{"formula": "tetragonal W2N (ditungsten nitride)", "sg": "I41/amd, #141", "case": "free-standing [100] nanowire (d = 0.8 nm), 18 atoms per repeat, as W12N6, 300 K, current along the wire", "xc": "PBEsol + non-self-consistent spin-orbit coupling on rescaled r²SCAN geometries", "remark": "not checked against measurements; partly reconstructed from the ideal cut", "G_ball [G₀]": 4.20, "area-specific ballistic conductance G_bal/A [×10¹⁵ S/m²]": 0.649, "ratio of ballistic conductance per cross-sectional area to that of the bulk": 0.729, "fraction of bulk conductivity at the same constant scattering time": 0.538}